DFT results

- α-cristobalite SiO₂(101) with a single-silanol density of 4.9 nm⁻², band of the O-H stretch of weakly hydrogen-bonded OH bonded to Si (the lower in wavenumber of 2 such; one mode per cell) at the reacting site before the step Hf-O-H* + HfCl4 → Hf-O-HfCl3* + HCl (earlier: HfCl4 binds at O-H and loses Cl as HCl, then H2O replaces the grafted group's Cl with OH, releasing HCl (three times)), 1.6 nm² surface cell: r2SCAN+rVV10 mean length of the stretching bonds 0.969 Å, Cartesian force constant between the bond's two atoms (along the bond) 46.8 eV/Å², hydrogen-bond length from H to O 2.29 Å
- H-passivated Si(001)-2×1, band of the Si-H stretch of SiH bonded to three Si (one mode per cell) at the reacting site after the step BH3(g) + H* → BH2* + H2(g) (at a surface Ge atom next to Si), 2.4 nm² surface cell: rev-vdW-DF2 (remark: the product may have lower forms) mean length of the stretching bonds 1.499 Å